{"compound": "OsSn", "space_group": "P213", "method": "PET-MAD-S 1.6 (machine-learned potential)", "average volume per atom [A^3/atom]": 17}
{"compound": "Ni2GaAl", "space_group": "P4/mmm", "method": "LDA", "average volume per atom [A^3/atom]": 11}
{"compound": "YHf2N3", "space_group": "P-3m1", "method": "PBEsol", "average volume per atom [A^3/atom]": 12}
{"compound": "magnesium gallium selenide (MgGa2Se4)", "space_group": "P-42m", "method": "LDA", "average volume per atom [A^3/atom]": 24}
{"compound": "BaRuNiAs2", "space_group": "I-4m2", "method": "AM05", "average volume per atom [A^3/atom]": 20}
{"compound": "perovskite Ti3AlN", "method": "HISS", "average volume per atom [A^3/atom]": 14}
{"compound": "Sn2Si3Ge5", "space_group": "R3m", "method": "HSE06", "average volume per atom [A^3/atom]": 24}
{"compound": "AlB3As4", "space_group": "R3m", "system": "under 10 GPa pressure", "method": "GFN1-xTB (tight binding)", "average volume per atom [A^3/atom]": 14}